DFT results

DFT (LDA) run on monoclinic Rb2Cu2Mn2Te3S [C2] (remark: not the ground state) finished: maximum site-projected spin moment = 4.396 μ_B
DFT-PBEsol run on orthorhombic MnFeNi5Ga [Amm2] finished: magnetic moment = 0.9 μB per atom
DFT-r2SCAN run on tetragonal TaPd [P4/mmm], (110) face, 7.9 Å thick film finished: WF = 4.3 eV
DFT-HSE06 run on tetragonal Mg4HfAg5 [P4/mmm], (101) face, 12.5 Å thick film finished: WF = 3.8 eV
TM run on tetragonal Ti2Ag2Cu2AlGa [P-4m2] finished: calculated band-gap energy = 0.0 eV
DFT (LDA) run on orthorhombic BaIrAs2 [Cmcm], (001) face, 9.0 Å thick film (remark: doubtful: it includes the strain energy of another functional's geometry) finished: surface energy = 1.0 J/m2
DFT-r2SCAN run on monoclinic YScN2 [C2/m], neutral scandium self-interstitial (Sc_i), supercell size: 32 atoms, reference: pure elements (remark: doubtful) finished: defect formation enthalpy ΔHf = 5.4 eV
DFT-PBEsol run on Ti5TaCo6, thin film exposing the (010) face, t_film ≈ 12 Å, surface ∥ parent {110}_cubic, outermost Co → Ni finished: WF = 4.1 eV
DFT-r2SCAN run on monoclinic AgAs2 [P21/c], gold at the silver position (Au_Ag), substitution level 1/8 finished: substitution energy = 0.1 eV
DFT-PBEsol run on LaMnFeSi2 [I-4m2], (100) surface, 4.0 Å film (remark: doubtful) finished: density of electronic states g(E) within roughly 0.2 eV on either side of the Fermi level = 1.070 states/eV per atom
DFT-r2SCAN run on orthorhombic MgY2 [Cmcm], (001) face, 8.1 Å thick film finished: surface energy = 1.0 J/m2
r²SCAN+rVV10 run on Ca3AsClBr2 [P4/mmm], Sb substituting for As, 1 in 4 finished: substitution energy = 0.8 eV
DFT-r2SCAN run on tetragonal YRu4P2 [P42/mnm] finished: volume = 15 Å3/atom
r²SCAN+rVV10 run on tetragonal HfPd9Bi2 [P4/mmm] finished: density of electronic states g(E) within roughly 0.4 eV on either side of the Fermi level = 0.460 states/eV per atom
HISS run on TaIrCo4 [F-43m], neutral Ta vacancy, 24-atom cell (remark: doubtful: the run may have ended in a false, metastable or unconverged electronic or spin state) finished: density of electronic states g(E) within roughly 0.4 eV on either side of the Fermi level = 0.302 states/eV per atom, spin polarization near EF = 12.16 %, total magnetization of the cell = 32.79 μ_B
DFT-HSE06 run on rhombohedral Ca4Au3Bi [R-3m] finished: elastic stiffness c33 = 40.22 GPa, elastic stiffness c44 = 21.05 GPa, νH = 0.295, polycrystalline longitudinal sound velocity = 2.900 km s⁻¹, polycrystalline shear wave velocity = 1.564 km s⁻¹, Debye temperature from elastic constants = 174.5 K